DFT results

Q: What does RPBE ΔSCF on r²SCAN+rVV10 geometries give for a surface Cu atom (bonded to 9 Cu, and to N of the adsorbate; 0.1 Å above the adsorbate-free surface's top heavy atom; one of 4 alike) beside the adsorbed product of the step N2H4 → NH2* + NH2* (N2H4 dissociates at its N-N bond) on bare Cu(111) (coverage 1.14 per nm²) (remark: the product may have lower forms)?
A: The Cu 2p3/2 core-level binding energy relative to E_F (calibrated against one experimental peak) is 932.52 eV and the Cu 2p3/2 chemical shift referenced to the substrate's own Cu 2p3/2 line is -0.29 eV.